Calculated properties

According to rev-vdW-DF2, a 5-layer stack of MoS2 in AbA CaC AbA BaB AbA stacking (anion positions in capital letters, lowest atomic plane first) (remark: not checked against measurements) has a vertical distance between the adjacent surface atomic planes of layers 1 and 2, counted from the bottom of 3.018 angstrom, a vertical distance between the adjacent surface atomic planes of layers 2 and 3, counted from the bottom of 3.017 angstrom, a vertical distance between the adjacent surface atomic planes of layers 3 and 4, counted from the bottom of 3.040 angstrom and a vertical distance between the adjacent surface atomic planes of layers 4 and 5, counted from the bottom of 3.042 angstrom.
At the r²SCAN+rVV10 level, a 5-layer stack of BN in Ab Bc Cb Ac Ca stacking (sites lettered from the bottom, anions in capitals) shows a vertical distance between the adjacent surface atomic planes of layers 1 and 2, counted from the bottom of 3.278 angstrom, a vertical distance between the adjacent surface atomic planes of layers 2 and 3, counted from the bottom of 3.276 angstrom, a vertical distance between the adjacent surface atomic planes of layers 3 and 4, counted from the bottom of 3.262 angstrom and a vertical distance between the adjacent surface atomic planes of layers 4 and 5, counted from the bottom of 3.285 angstrom.
At the rev-vdW-DF2 level, a 5-layer stack of WS2 in AbA BcB CaC AcA CbC stacking (sites lettered from the bottom, anions in capitals) (remark: not checked against measurements) shows a vertical distance between the adjacent surface atomic planes of layers 1 and 2, counted from the bottom of 3.051 angstrom, a vertical distance between the adjacent surface atomic planes of layers 2 and 3, counted from the bottom of 3.050 angstrom, a vertical distance between the adjacent surface atomic planes of layers 3 and 4, counted from the bottom of 3.055 angstrom and a vertical distance between the adjacent surface atomic planes of layers 4 and 5, counted from the bottom of 3.051 angstrom.
At the rev-vdW-DF2 level, a 5-layer stack of WSe2 in AbA CaC AbA BaB AbA stacking (anion positions in capital letters, lowest atomic plane first) (remark: not checked against measurements) shows a vertical distance between the adjacent surface atomic planes of layers 1 and 2, counted from the bottom of 3.186 angstrom, a vertical distance between the adjacent surface atomic planes of layers 2 and 3, counted from the bottom of 3.186 angstrom, a vertical distance between the adjacent surface atomic planes of layers 3 and 4, counted from the bottom of 3.178 angstrom and a vertical distance between the adjacent surface atomic planes of layers 4 and 5, counted from the bottom of 3.177 angstrom.
At the r²SCAN+rVV10 level, a 5-layer stack of H-MoTe2 in AbA BcB CaC AbA BcB stacking (anion positions in capital letters, lowest atomic plane first) shows a vertical distance between the adjacent surface atomic planes of layers 1 and 2, counted from the bottom of 3.566 angstrom, a vertical distance between the adjacent surface atomic planes of layers 2 and 3, counted from the bottom of 3.558 angstrom, a vertical distance between the adjacent surface atomic planes of layers 3 and 4, counted from the bottom of 3.558 angstrom and a vertical distance between the adjacent surface atomic planes of layers 4 and 5, counted from the bottom of 3.565 angstrom.